Within LDA, Bi4GeTe7 (P-3m1) (under +4.5% shear between [11-20] and [1-100]) (remark: doubtful: the gap is so narrow that the bands may be inverted) is found to have a hole effective mass (harmonic mean over directions) of 0.078 m_0. TaNb3CN3 (Pmm2) (+1% uniaxial strain along [001]) was studied in PBEsol, where its length of lattice vector a equals 2.851 angstrom, its lattice parameter b equals 2.948 angstrom, its unit-cell parameter c equals 10.32 angstrom, its calculated density equals 9.834 g/cc, its mean nearest-neighbour distance equals 2.216 angstrom and its shortest N–neighbor distance in the first coordination shell equals 2.205 angstrom. Within vdW-DF-cx, Al2H8KTl (Cmmm) (remark: doubtful) is found to have a hole effective mass (harmonic mean over directions) of 0.666 m_0. Within rVV10, Se3SiZn (Cm) (under 0.5 GPa pressure) is found to have a largest Si–ligand distance in the first coordination shell of 2.533 angstrom and a relative change in volume ΔV/V0 of -2.047 %. Within PBE, ordered Mg0.25Zn0.75S0.5Te0.5 (P3m1) is found to have a length of lattice vector a of 4.171 angstrom, a unit-cell parameter c of 13.53 angstrom, a calculated density of 4.396 g/cc and a mean nearest-neighbour distance of 2.497 angstrom. Within LDA, InSnTe2 (P4/mmm) is found to have an electronic DOS in a window of about ±0.2 eV centered on the Fermi energy of 0.437 states/eV per atom and an average Fermi velocity of 5.831 10⁵ m/s. tetragonal FeZr2 (under uniaxial strain of +1% in the [100] direction) was studied in SCAN, where its electronic DOS in a window of about ±0.2 eV centered on the Fermi energy equals 0.850 states/eV per atom. Al3N6Sc2Y (Amm2) was studied in r²SCAN, where its me* equals 0.43 m_0. Within PBE, a free-standing 2D crystal of Sb2Se2SnTe2 (+1.6% uniaxial strain along the shortest lattice vector) (remark: doubtful) is found to have an electron affinity of 4.5 eV. Within PBEsol, AlCoO3 (Pm-3m) is found to have an electronic DOS in a window of about ±0.2 eV centered on the Fermi energy of 0.734 states/eV per atom, a DOS spin polarization near EF of -62.09 % and a largest local magnetic moment (spin contribution) of 0.681 μ_B. ordered Ge0.5Si2.5N4 (Pm) was studied in HSE06@PBE, where its calculated Eg equals 5.4 eV. A free-standing 2D crystal of SSeW (in-plane εxx = εyy = +0.75%) was studied in PBEsol, where its strain energy equals 1.546 meV/atom and its avg. in-plane σ2D (tension > 0) equals 1.231 N/m. Within LDA, TiVO4 (I-4m2) (remark: doubtful: it includes the strain energy of another functional's geometry) is found to have an enthalpy of formation of -3.1 eV per atom. Within PBE, Fe2MnSi (R-3m) ((11-20)-plane biaxial strain: -1%) (remark: doubtful) is found to have a unit-cell parameter c of 9.600 angstrom, a calculated density of 7.505 g/cc, a mean nearest-neighbour distance of 2.380 angstrom, a shortest Fe–neighbor distance in the first coordination shell of 2.378 angstrom, a largest Fe–ligand distance in the first coordination shell of 2.818 angstrom and a strain along the (11-20) plane normal of 0.651 %. Within PBE, C2HfN2Nb3 (P-6m2) (remark: without LO-TO splitting) is found to have a maximum zone-center phonon frequency (no LO-TO splitting) of 697 1/cm. Within PET-OMat-S (machine-learned potential), NiSe (P42/mmc) (under uniaxial strain of -1.5% in the [001] direction) (remark: without LO-TO splitting) is found to have a maximum zone-center phonon frequency (no LO-TO splitting) of 307 1/cm. B2 IrAl (Pm-3m) (at 4 GPa) was studied in LDA, where its volume per atom equals 13 Å³/atom. Within PET-OMat-S (machine-learned potential), ordered Y3Sc0.5In0.5N4 (R-3m) is found to have a bulk elastic modulus of 159 GPa. Within HSE06@PBE, As2Be2Ca (P-3m1) is found to have a calculated Eg of 1.4 eV. Within PBEsol, C2Co3In2Ni3 (P-4m2) is found to have an enthalpy of formation of -0.1 eV per atom. A free-standing 2D crystal of S8VZr3 was studied in PBE, where its work function φ equals 5.9 eV. A free-standing 2D crystal of PtSe2Te2Ti (+1% uniaxial strain along the shortest lattice vector) was studied in PBEsol, where its calculated Eg equals 0.0 eV. O2Ti(B) (C2/m) ((010)-plane biaxial strain: +1.2%) was studied in GFN1-xTB (tight binding), where its hole effective mass (harmonic mean over directions) equals 2.833 m_0, its strain energy equals 2.168 meV/atom and its average in-plane stress (tensile positive) equals 2.631 GPa. When unstrained TiO2 (anatase, I41/amd) is measured, the hole mass is 0.8 m_e. Within PBEsol, B3NP2 (Cmc21) is found to have a length of lattice vector a of 8.963 angstrom, a lattice parameter b of 5.145 angstrom, a unit-cell parameter c of 4.911 angstrom, a calculated density of 3.179 g/cc and a mean nearest-neighbour distance of 1.708 angstrom.